Calculated properties

Task: estimate the r²SCAN+rVV10 result for Rb2AuP (Cmcm).
Answer: crystallographic density D_x 5.47 g cm⁻³, formation energy with respect to competing phases -56 meV atom⁻¹ and atomisation energy per atom 2.81 eV/atom

Task: estimate the DFT-r2SCAN result for GdScTa2B6 (Pmn21).
Answer: crystallographic density D_x 9.15 g cm⁻³, atomisation energy per atom 6.83 eV/atom and total DOS at the Fermi energy 0.33 per eV per atom

Experiment gives VAs (Pnma) a density of 6.28 g/cm³.
Q: What does DFT-r2SCAN give for vanadium arsenide (Cmcm)?
A: The crystallographic density D_x is 6.39 g cm⁻³, the formation energy with respect to competing phases is -101 meV atom⁻¹, the atomisation energy per atom is 4.43 eV/atom and the total DOS at the Fermi energy is 0.29 per eV per atom.

Q: What does r²SCAN+U give for Mg4Ni2PtO8 (C2/m)?
A: The crystallographic density D_x is 6.03 g cm⁻³ and the formation energy with respect to competing phases is 142 meV atom⁻¹.

Q: What does r²SCAN+rVV10 give for K2PtAs2 (Cmcm)?
A: The crystallographic density D_x is 5.15 g cm⁻³ and the atomisation energy per atom is 3.41 eV/atom.

Task: estimate the DFT-r2SCAN result for Laves phase CsBi2 (Fd-3m).
Answer: crystallographic density D_x 7.81 g cm⁻³, atomisation energy per atom 2.10 eV/atom and total DOS at the Fermi energy 0.44 per eV per atom

Task: estimate the DFT-r2SCAN result for Nb7O8 (Cmmm).
Answer: crystallographic density D_x 6.93 g cm⁻³, formation energy with respect to competing phases 9 meV atom⁻¹, atomisation energy per atom 6.85 eV/atom and total DOS at the Fermi energy 0.22 per eV per atom

In experiments on Li7Sn2 (orthorhombic, Cmmm), the density is 2.99 g/cm³ (directly measured density).
Q: What does DFT-r2SCAN give for Li7Sn2 (P-3m1)?
A: The crystallographic density D_x is 2.97 g cm⁻³, the formation energy with respect to competing phases is -2 meV atom⁻¹, the atomisation energy per atom is 2.37 eV/atom and the total DOS at the Fermi energy is 0.22 per eV per atom.